Q: What does PET-OMat-S (machine-learned potential) give for HfMn6Sn6 (P6/mmm) (+1.5% uniaxial strain along [0001])?
A: The energy relative to the unstrained cell is 2.289 meV/atom and the uniaxial stress, positive in tension is 2.722 GPa.